Simulation summary

formula  space group  case  theory  remark  defect formation energy (no ionic relaxation) [eV]  ΔM_tot [μ_B]
Co2TiSi  Fm-3m  neutral Si vacancy, Si-rich  r²SCAN  ends as Co on Si's site beside a vacancy of Co  4.48  -2